{"compound": "reaction Ru(dmbd)(CO)3* → Ru(CO)3* + dmbd* on Ru(0001)", "system": "dmbd: 2,3-dimethylbutadiene", "method": "rev-vdW-DF2", "remark": "this method puts whole depositions too far uphill; a ligand is bound by another atom than usual", "reaction energy with each species adsorbed separately [eV]": -0.54}